Within r²SCAN, TaNi6Cu (P-6m2, #187) is found to have a formation energy per atom of -0.10 eV atom⁻¹. Rb2BaP4O12 (I-4, #82) was studied in r²SCAN, where its formation energy per atom equals -2.59 eV atom⁻¹. SrSn3Se4 (Pm, #6) was studied in r²SCAN+rVV10, where its formation energy per atom equals -0.93 eV atom⁻¹. Within r²SCAN, Sr2CaPt (Pnma, #62) is found to have a formation energy per atom of -0.57 eV atom⁻¹. In2Se (Cmcm, #63) was studied in r²SCAN+rVV10, where its formation energy per atom equals -0.40 eV atom⁻¹. C10H12CoN2O6S (C2/c, #15) was studied in r²SCAN+rVV10, where its formation energy per atom equals -0.48 eV atom⁻¹. C22H28N6O8Zn (P-1, #2) was studied in r²SCAN+rVV10, where its formation energy per atom equals -0.36 eV atom⁻¹. Within r²SCAN, SrSbAsO6 (P312, #149) is found to have a formation energy per atom of -1.99 eV atom⁻¹. Ce3Nd4PmN8 (R-3m, #166) was studied in r²SCAN, where its formation energy per atom equals -1.66 eV atom⁻¹. Within r²SCAN, Sr2AuIn3 (Cm, #8) is found to have a formation energy per atom of -0.66 eV atom⁻¹. CaAc2VO6 (P21/c, #14) was studied in r²SCAN+U, where its formation energy per atom equals -3.36 eV atom⁻¹. LiMn3Al2O6(OH)6 (C2/m, #12) was studied in r²SCAN+U+rVV10, where its formation energy per atom equals -1.98 eV atom⁻¹.